clean Mo(110), inhibitor layer of butyltrihydroxysilane (bound by Si(nBu)(OH)3 → SiC4H11O3* + ½ H2), 1.54 nm² cell by r²SCAN+rVV10 (remark: this method missed its lab check on layers' densities and losses; its electronic state is in doubt) => incremental reaction energy per molecule from 4.6 to 5.2 molecules per nm² -1.60 eV, incremental reaction energy per molecule from 5.2 to 5.9 molecules per nm² -0.69 eV
clean Cu(111), inhibitor layer of 1,2,4-triazole (bound by triazole → C2H2N3* + ½ H2), 1.48 nm² cell by optB88-vdW//r²SCAN+rVV10 (remark: r2SCAN+rVV10 missed its lab check on layers' densities and losses) => incremental reaction energy per molecule from 4 to 4.7 molecules per nm² -0.82 eV, incremental reaction energy per molecule from 4.7 to 5.4 molecules per nm² -0.24 eV, incremental reaction energy per molecule from 5.4 to 6.1 molecules per nm² 0.25 eV
amorphous HfO2 with 6.7 OH/nm², inhibitor layer of acetic acid (bound by AcOH + OH* → C2H3O2* + H2O), 1.19 nm² cell by optB88-vdW//r²SCAN+rVV10 (remark: r2SCAN+rVV10 missed its lab check on layers' densities and losses; one patch of a glass that a learned potential made) => incremental reaction energy per molecule from 0 to 0.8 molecules per nm² -0.45 eV, incremental reaction energy per molecule from 0.8 to 1.7 molecules per nm² -0.57 eV, incremental reaction energy per molecule from 1.7 to 2.5 molecules per nm² -0.57 eV, incremental reaction energy per molecule from 2.5 to 3.3 molecules per nm² -0.52 eV, incremental reaction energy per molecule from 3.3 to 4.2 molecules per nm² -0.83 eV, incremental reaction energy per molecule from 4.2 to 5 molecules per nm² -0.07 eV
clean Ru(0001), ordered monolayer of the carboxylic acid C13H10O2 (R-COOH → RCOO* + ½ H2, R = biphenyl-4-yl) by optB88-vdW on rev-vdW-DF2 geometries (remark: not checked against measurements; a small difference, which magnifies errors) => incremental reaction energy per added molecule (3.17 → 3.97 nm⁻², negative if exothermic) -2.9 eV, incremental reaction energy per added molecule (3.97 → 4.54 nm⁻², negative if exothermic) -2.7 eV
amorphous Al2O3 with 7.2 OH/nm², inhibitor layer of pinacolborane (bound by HBpin + H* → BC6H12O2* + H2), 1.11 nm² cell by optB88-vdW//r²SCAN+rVV10 (remark: r2SCAN+rVV10 missed its lab check on layers' densities and losses; one patch of a glass that a learned potential made; the slab has a lower form) => incremental reaction energy per molecule from 0 to 0.9 molecules per nm² -1.78 eV, incremental reaction energy per molecule from 0.9 to 1.8 molecules per nm² -2.01 eV, incremental reaction energy per molecule from 1.8 to 2.7 molecules per nm² -1.67 eV, incremental reaction energy per molecule from 2.7 to 3.6 molecules per nm² -0.89 eV
bare Cu2O(111), ordered monolayer of the phosphonic acid C4H11O3P (R-PO(OH)2 → RPO3H* + H*, R = butyl, H* on a surface anion) by optB88-vdW on rev-vdW-DF2 geometries (remark: not checked against measurements; a non-stoichiometric surface may be more stable; a small difference, which magnifies errors; at one density or more, not every molecule is bonded to the surface; at one density or more, protons moved, so the layer isn't quite the equation's product; at one density or more, includes a rearrangement of the surface) => incremental reaction energy per added molecule (3.23 → 4.84 nm⁻², negative if exothermic) -2.0 eV
amorphous SiO2 with 4.1 OH/nm², inhibitor layer of 1,3-diisopropylimidazol-2-ylidene (bound by IiPr + H* → C9H17N2*), 1.45 nm² cell by optB88-vdW//r²SCAN+rVV10 (remark: r2SCAN+rVV10 missed its lab check on layers' densities and losses; one more molecule would fit; one patch of a glass that a learned potential made; the slab has a lower form) => incremental reaction energy per molecule from 0 to 0.7 molecules per nm² -2.82 eV, incremental reaction energy per molecule from 0.7 to 1.4 molecules per nm² -2.06 eV
amorphous Si3N4 with 4.3 NH2 and 4.3 NH per nm², inhibitor layer of HCOOH (bound by HCOOH + NH2* → CHO2* + NH3), 1.16 nm² cell by optB88-vdW//r²SCAN+rVV10 (remark: r2SCAN+rVV10 missed its lab check on layers' densities and losses; one patch of a glass that a learned potential made; the slab has a lower form) => incremental reaction energy per molecule from 0 to 0.9 molecules per nm² -0.75 eV, incremental reaction energy per molecule from 0.9 to 1.7 molecules per nm² -0.51 eV, incremental reaction energy per molecule from 1.7 to 2.6 molecules per nm² -0.47 eV, incremental reaction energy per molecule from 2.6 to 3.4 molecules per nm² -0.39 eV, incremental reaction energy per molecule from 3.4 to 4.3 molecules per nm² -0.38 eV
clean (100) facet of TiN, ordered monolayer of the phosphonic acid C12H27O3P (R-PO(OH)2 → RPO3H* + ½ H2, R = dodecyl) by rev-vdW-DF2 (remark: not checked against measurements; a small difference, which magnifies errors) => incremental reaction energy per added molecule (3.20 → 3.74 nm⁻², negative if exothermic) -3.8 eV, incremental reaction energy per added molecule (3.74 → 4.48 nm⁻², negative if exothermic) -4.5 eV
clean W(110), inhibitor layer of imidazole (bound by imidazole → C3H3N2* + ½ H2), 1.48 nm² cell by rev-vdW-DF2//r²SCAN+rVV10 (remark: r2SCAN+rVV10 missed its lab check on layers' densities and losses) => incremental reaction energy per molecule from 4 to 4.7 molecules per nm² -1.41 eV, incremental reaction energy per molecule from 4.7 to 5.4 molecules per nm² -0.86 eV, incremental reaction energy per molecule from 5.4 to 6.1 molecules per nm² -0.49 eV, incremental reaction energy per molecule from 6.1 to 6.7 molecules per nm² 0.97 eV
(0001)-oriented wurtzite ZnO with a hydroxyl-terminated surface carrying 5.6 bridged OH groups/nm², inhibitor layer of butanethiol (bound by BuSH + OH* → C4H9S* + H2O), 1.44 nm² cell by HSE06-D3(BJ)//r²SCAN+rVV10 (remark: r2SCAN+rVV10 missed its lab check on layers' densities and losses) => incremental reaction energy per molecule from 4.2 to 4.9 molecules per nm² -1.19 eV, incremental reaction energy per molecule from 4.9 to 5.5 molecules per nm² -1.01 eV
bare monoclinic ZrO2(-111), ordered monolayer of the amine C12H27N (R-NH2 → RNH2*, R = dodecyl) by r²SCAN+rVV10 on rev-vdW-DF2 geometries (remark: not checked against measurements; a small difference, which magnifies errors) => incremental reaction energy per added molecule (2.25 → 4.51 nm⁻², negative if exothermic) -1.6 eV